Calculated properties

rev-vdW-DF2 run on MoNb3S8 (space group Pmm2) finished: longest center-to-vertex distance in the Nb coordination polyhedron = 2.481 Å
PET-OMat-S (machine-learned potential) run on NbNiS4 (space group P-6m2) (remark: doubtful: it includes the strain energy of another functional's geometry) finished: formation energy = -0.55 eV atom⁻¹
LDA run on TiIn2 (space group I4/mmm) finished: mean Fermi speed = 3.780 10⁵ m/s
PBEsol run on lanthanum lutetium oxide (space group P3m1), under biaxial strain of +0.8% in the (0001) plane finished: strain energy = 1.424 meV atom⁻¹, mean in-plane stress σ_∥ (positive = tensile) = 2.163 GPa
r²SCAN run on CuPt-ordered InAs0.5Sb0.5 finished: C44 = 21.80 GPa, ν_VRH = 0.284, empirical-model Hv = 3.714 GPa, longitudinal sound velocity v_l (polycrystalline) = 3.833 km s⁻¹, isotropic aggregate V_S = 2.104 km s⁻¹, θ_D^el = 220.3 K
optB88-vdW run on ordered Hf0.5Zr0.5Cl4 (space group P2), under biaxial strain of +1.5% in the (001) plane finished: strain energy = 1.546 meV atom⁻¹, mean in-plane stress σ_∥ (positive = tensile) = 0.589 GPa
PBEsol run on ScNbC2 (space group R-3m) finished: length of lattice vector a = 3.175 Å, c-axis lattice parameter = 15.78 Å, theoretical density = 5.852 g/cm³, average distance from each atom to its closest neighbor = 2.236 Å, shortest Sc–X distance (X in the first shell) = 2.299 Å, longest center-to-vertex distance in the Sc coordination polyhedron = 2.299 Å
PBEsol run on ordered Cd0.5Zn0.5S (space group P3m1), under biaxial strain of -3% in the (11-20) plane (remark: without LO-TO splitting) finished: highest-frequency Γ mode without LO–TO splitting = 340 cm^-1